We ran PBEsol on GaGeSb2 (space group R-3m) and found that its volume is 23 Å³ per atom. When SrInP (space group P3m1) is calculated with r2SCAN, the minimum optical phonon frequency ω_min at the Γ point (imaginary modes negative) is 103.8 1/cm, the Tr(κ_L)/3 at 300 K is 5.061 W m⁻¹ K⁻¹, the κ_ph(300 K) perpendicular to the c axis is 5.645 W m⁻¹ K⁻¹, the κ_ph ∥ c at 300 K is 3.893 W m⁻¹ K⁻¹ and the κ_l,avg (300 K, no isotope scattering) is 5.079 W m⁻¹ K⁻¹. We ran PBEsol on VMoAs2 (space group P-3m1) and found that its Debye temperature from elastic wave velocities is 508.2 K. We ran r2SCAN on tetrapalladium sulfide (space group P-421c) (+3.6% uniaxial strain along [100], other dimensions held) (remark: without LO-TO splitting) and found that its maximum zone-center phonon frequency (no LO-TO splitting) is 300 1/cm.